Calculated properties

Task: estimate the r2SCAN+rVV10 result for CsCuPuTe₃ (Cmcm, no. 63).
Answer: nearest neighbours (Cu–Te) 2.60 Å, nearest neighbours (Pu–Te) 3.01 Å and nearest neighbours (Cs–Te) 3.77 Å

Q: What does r2SCAN give for Ni₆CuZn₅ (Immm, no. 71)?
A: The nearest neighbours (Ni–Zn) is 2.45 Å and the nearest neighbours (Ni–Cu) is 2.48 Å.

Q: What does r2SCAN give for BaMg4Ge2Si (P4/mmm)?
A: The nearest neighbours (Ge–Ge) is 2.59 Å, the nearest neighbours (Mg–Ge) is 2.75 Å, the nearest neighbours (Mg–Si) is 2.79 Å and the nearest neighbours (Ba–Ge) is 3.51 Å.

Task: estimate the r2SCAN+rVV10 result for Cu₅(NH₃)₄(CN)₆ (P2₁/c, no. 14).
Answer: nearest neighbours (N–H) 1.02 Å, nearest neighbours (C–N) 1.17 Å, nearest neighbours (Cu–C) 1.84 Å and nearest neighbours (Cu–N) 1.90 Å

Task: estimate the r2SCAN result for Rb₂InAt₆O₁₈ (R-3, no. 148).
Answer: nearest neighbours (At–O) 1.92 Å, nearest neighbours (In–O) 2.13 Å and nearest neighbours (Rb–O) 2.86 Å

Task: estimate the r2SCAN+rVV10 result for C₂₄H₃₂N₂O₄ (P-1, no. 2).
Answer: nearest neighbours (C–H) 1.08 Å, nearest neighbours (C–O) 1.23 Å, nearest neighbours (C–C) 1.35 Å and nearest neighbours (C–N) 1.35 Å

Task: estimate the r2SCAN+rVV10 result for Rb₃Ag₂SnCl₉ (P-3m1, no. 164).
Answer: nearest neighbours (Sn–Cl) 2.47 Å, nearest neighbours (Ag–Cl) 2.57 Å and nearest neighbours (Rb–Cl) 3.35 Å

Q: What does r2SCAN give for PbCrPuO6 (P-31c)?
A: The nearest neighbours (Cr–O) is 1.96 Å, the nearest neighbours (Pu–O) is 2.02 Å and the nearest neighbours (Pb–O) is 2.52 Å.

Task: estimate the r2SCAN result for PtAl₆Ge₂ (P-62m, no. 189).
Answer: nearest neighbours (Al–Ge) 2.54 Å and nearest neighbours (Pt–Al) 2.57 Å

Task: estimate the r2SCAN result for Zr₅Ru₄Pd (P4/mmm, no. 123).
Answer: nearest neighbours (Zr–Ru) 2.82 Å and nearest neighbours (Zr–Pd) 2.92 Å

Task: estimate the r2SCAN result for Sc₂Mn₃Si₄ (P2₁/c, no. 14).
Answer: nearest neighbours (Mn–Si) 2.41 Å and nearest neighbours (Sc–Si) 2.68 Å

Task: estimate the r2SCAN result for Ca₄CrCo₂C₅ (C2/m, no. 12).
Answer: nearest neighbours (C–C) 1.30 Å, nearest neighbours (Co–C) 1.80 Å, nearest neighbours (Cr–C) 1.94 Å and nearest neighbours (Ca–C) 2.54 Å

Task: estimate the r2SCAN result for BaRh3Si2 (Imma).
Answer: nearest neighbours (Rh–Si) 2.42 Å and nearest neighbours (Ba–Rh) 3.23 Å

Q: What does r2SCAN give for CaLa₂Y (R3m, no. 160)?
A: The nearest neighbours (La–Y) is 3.67 Å and the nearest neighbours (Ca–Ca) is 3.78 Å.

Task: estimate the r2SCAN result for SrAu₄As₂ (P4₂/mnm, no. 136).
Answer: nearest neighbours (Au–As) 2.57 Å and nearest neighbours (Sr–As) 3.15 Å

Task: estimate the r2SCAN result for BaCaLaSbO₆ (P-1, no. 2).
Answer: nearest neighbours (Sb–O) 1.98 Å, nearest neighbours (La–O) 2.33 Å, nearest neighbours (Ca–O) 2.38 Å and nearest neighbours (Ba–O) 2.64 Å